Computed values

Task: estimate the HSE06 result for a B_C-H_i pair in 4H-silicon carbide in P63mc, #186 (in its lowest form at each charge) (remark: not checked against measurements).
Answer: formation energy change ΔE_form of the defect in charge state 0 for a -1.5% hydrostatic change in cell volume 137 meV, formation energy change ΔE_form of the defect in charge state 0 for a +1.5% hydrostatic change in cell volume -135 meV, ΔE_form (-2% biaxial strain, (001) plane, q = 0) 314 meV, ΔE_form (+2% biaxial strain, (001) plane, q = 0) -306 meV, strain-induced shift in formation energy for the lowest-energy defect orientation, uniaxial stress along [100], -1% strain, q = 0 51 meV and strain-induced shift in formation energy for the lowest-energy defect orientation, uniaxial stress along [100], +1% strain, q = 0 -80 meV